DFT results

| crystal | symmetry | case | theory | lowest q = 0 optical phonon frequency ν_opt (minus sign if imaginary) [cm^-1] |
|---|---|---|---|---|
| In2Te | R-3m, rhombohedral | under 2 GPa pressure | GGA-PBEsol | 51.02 |
| Zr4B2SnGe | P-6m2, hexagonal | - | GGA-PBEsol | 71.46 |